Calculated properties

Task: estimate the PET-OMat-S (machine-learned potential) result for Pb3SnSe3Te (R3m, rhombohedral) (ε_biax = -1% in the (0001) plane).
Answer: total energy per atom referenced to zero strain 1.008 meV atom⁻¹ and average of the two in-plane principal stresses (tension taken as positive) -0.529 GPa